Q: What does r2SCAN on r2SCAN+rVV10 geometries give for a surface Cu atom (bonded to 8 Cu, and to O of the adsorbate; level with the adsorbate-free surface's top heavy atom; one of 4 alike) beside intact adsorbed Mo(CO)6 on clean Cu(100) (surface concentration Γ = 0.99 nm⁻²) (remark: at best metastable, as a reacted form is lower)?
A: The Cu Bader charge (ground state) is 0.14 e and the final-state Bader charge of Cu, including the core-hole charge is 0.61 e.